According to r2SCAN meta-GGA, Fe2MnGa (#71) has a shear modulus of 56.8 GPa, a Young's modulus of 148 GPa, a Poisson ratio of 0.30, a density of 7.66 g/cm³, a hydrostatic bulk modulus of 119 GPa and a universal anisotropy index of 4.9.
According to r2SCAN meta-GGA, Y2ScNi2 (C2/m) has a shear modulus of 26.0 GPa, a Young's modulus of 69.5 GPa, a Poisson ratio of 0.34, a density of 5.36 g/cm³, a hydrostatic bulk modulus of 70.3 GPa and a universal anisotropy index of 0.49.